Simulation summary

compound, system, method, remark, result
monoclinic hafnium oxide, "interstitial sodium, chemical potentials referenced to the elemental phases", rev-vdW-DF2 with HSE06 band edges, a lower state may be missing; not checked against measurements, defect formation energy E^f for a mid-gap Fermi level 1.31 eV; preferred defect charge q with the electron chemical potential at mid-gap 1 e
vitreous MgSiO₃, "reaction Mg-O + H2O → Mg-OH + H-O of one molecule with one Mg-O bond, at one representative 1.99 Å Mg–O bond, attacked Mg coordinated by 5 O, leaving O by 1 Si and 2 Mg at 121° and 145° to that bond", r²SCAN on r²SCAN+rVV10 geometries, not checked against measurements; a learned potential made the glass; other bonds change too; the search is unsure in glasses with a metal, energy of the pre-reaction complex relative to the gas-phase molecule and the bare glass -0.21 eV
bare Ru(0001), "C atom (in C6H18N3Sn; bonded to 3 H and N; one of 6 alike) of reacted Sn(NMe2)4 (split into C6H18N3Sn (on Ru) and C2H6N (on Ru)), coverage 0.99 per nm²", RPBE ΔSCF on r²SCAN+rVV10 geometries, not checked against measurements; other products may be lower, work-function-corrected C 1s binding energy shift (adsorbate-free surface Φ added) from C bonded to 3 H and N in tetrakis(dimethylamido)tin(IV) vapour -0.75 eV
amorphous InGaZnO4 (cooled at 3 K/ps), "Ga atom (bonded to 4 O at 1.82 to 1.90 Å), defect-free, quenched sample 3", LAK on r²SCAN geometries, such values missed their lab check; a learned potential made the glass, ⁷¹Ga quadrupole coupling C_Q (eQV_zz/h) 18.9 MHz
layered hexagonal (held flat) AlN with Mg on 25% of the cation sites and Ta on 12.5% of the cation sites, "clamped to the wurtzite phase's (0001) plane at +1% biaxial strain, one quasi-random Al30Mg12Ta6N48 cell", r²SCAN+rVV10, -, effective coordination number of Al 3.8; mean bond length at Al sites 1.876 Å; effective coordination number of Ta 4.3; mean bond length at Ta sites 1.963 Å; effective coordination number of Mg 4.2; mean bond length at Mg sites 2.004 Å
wurtzite AlN doped with 25% Sc on the cation sites, "(0001) film, εxx = εyy = -2%, single SQS cell (Al₃₆Sc₁₂N₄₈), single ferroelectric domain", r²SCAN, not checked against measurements, "clamped-film piezoelectric coefficient d33,f along the film normal 5.25 pm/V"
"3-cation-layer α-Al₂O₃(01-12) slab (corundum, R-3c) in vacuum", "4.8 x 4.8 x 13.0 Å reference cell for hkl, uncovered surfaces", r²SCAN+rVV10, not checked against measurements, mid-film cation–anion polar displacement (in-plane magnitude) 0.028 Å; magnitude of the relative cation–anion displacement along the surface normal in the middle of the slab 0.025 Å
silicon, "interstitial beryllium, ground-state configuration in each charge state", HSE06, -, "principal value of the isotropic elastic dipole tensor, P, for q = +2 and EF = E_VBM (positive = expansive) 2.3 eV"